First-principles data

Pt3Ta (Pmmn), (010) slab by r2SCAN -> surface energy 1.96 J/m2
Ac6I10Ni (P-1) by r²SCAN+rVV10 -> formation energy -1.45 eV/atom
O20Sr5Ta6 (P21) by r²SCAN+rVV10 -> volume 13.7 Å³/atom
Ag7Nb8O24 (R3) by r2SCAN -> formation energy -2.10 eV/atom
FGaO (Pna21), spin polarization neglected by r²SCAN+rVV10 -> formation energy -2.44 eV/atom
Pd3PtB2 (Pm) by r2SCAN -> volume 12.8 Å³/atom
Ge3N8Sn3 (R-3m) by r2SCAN -> theoretical band gap 0.94 eV
Nb24O25 (P4/mmm) by r2SCAN -> bulk modulus 256 GPa
MgSr4Te5 (R-3m) by DD-RSH-CAM with spin-orbit coupling -> theoretical band gap 2.50 eV
AgPt2 (P-3m1) by r²SCAN+D4 -> theoretical band gap 0.00 eV
Ba5Nb6O18 (P4/mmm) by r2SCAN -> density 6.30 g/cm³, energy above competing phases 4 meV/atom, cohesive energy 6.56 eV/atom, states at Fermi level 0.21 per eV per atom
Ir3La6O (Cmc21) by r2SCAN -> elongation of the equilibrium shape 1.03, flatness of the equilibrium shape 1.15, share of the equilibrium shape on its main form of face 31 %, mean surface energy of the equilibrium shape 0.81 J/m², formation energy of a 5 nm particle -1.007 eV per atom, sphericity of the equilibrium shape 0.95